First-principles data

WMoO6 (tungsten molybdenum oxide) (Cmm2) by revTPSS (remark: doubtful: it includes the strain energy of another functional's geometry) => formation energy from the elements -1.91 eV per atom